Calculations on Cs4CaPb3Br12 (Im-3m) with DFT (PBEsol) yield a harmonic mean of the directional hole effective masses of 0.262 mₑ.
Calculations on Sb2Se2Te (R-3m) with DFT-LDA (remark: doubtful: it includes the strain energy of another functional's geometry) yield a formation energy of -0.17 eV per atom.
Calculations on Ti2W5 (Fmmm) (uniaxially strained by +2% along [100]) with DFT (PBEsol) yield a cell length a of 3.209 Å, a unit-cell parameter b of 4.463 Å, a c-axis length of 30.91 Å, a crystallographic density Dx of 15.23 g/cc, an avg. NN distance rNN of 2.723 Å and a minimum first-shell coordination distance d_min of W of 2.712 Å.
Calculations on CuPt-ordered In0.5Ga0.5P (biaxially strained by -1.5% in the (0001) plane) with DFT (PBEsol) yield a cell length a of 3.939 Å, a c-axis length of 19.84 Å, a crystallographic density Dx of 4.607 g/cc, an avg. NN distance rNN of 2.390 Å, a minimum first-shell coordination distance d_min of In of 2.478 Å and a longest In–X distance (X = first-shell neighbor) of 2.537 Å.
With PW91, we obtain for PtNiAgCu5 (Pmm2) a N(E) within ~0.2 eV of EF of 0.463 states/eV per atom.
Calculations on a freestanding sheet of NbTe2 (using the MoTe2 cell parameters) with DFT-LDA yield a work function Φ of 5.11 eV.
Calculations on Fe2S2O9 (Fdd2) with PBE+U yield a cell length a of 10.14 Å, a unit-cell parameter b of 25.37 Å and a c-axis length of 6.921 Å.
Calculations on BNbC2 (P63mc) with DFT (PBEsol) (remark: without LO-TO splitting) yield a maximum zone-center phonon frequency (no LO-TO splitting) of 846 cm^-1.
Calculations on In5B3N8 (Cmm2) with DFT (PBEsol) yield a me* of 0.11 mₑ.
With MACE-MPA-0 (machine-learned potential), we obtain for Sb4P3Cl3 (Cm) a formation energy of -0.26 eV per atom.
Calculations on Ge3C2 (Cm) (+1.5% biaxial strain in the (001) plane, other dimensions held) with GFN1-xTB (tight binding) (remark: doubtful: it relaxed to a cell whose proportions differ from the given one's by over 8%) yield a N(E) within ~0.2 eV of EF of 0.163 states/eV per atom, an energy relative to the unstrained structure of 4.173 meV atom⁻¹ and a mean in-plane stress (negative in compression) of 2.819 GPa.
With WC, we obtain for ordered Ba0.5Sr0.5HfO3 (Imm2) (under 5 GPa) a calculated min. direct gap of 4.053 eV.